Simulation summary

With GW (G₀W₀@r2SCAN), we obtain for C17H10FN3O2 (space group P-1) (at 1.5 GPa) a calculated VBM–CBM gap of 3.93 eV.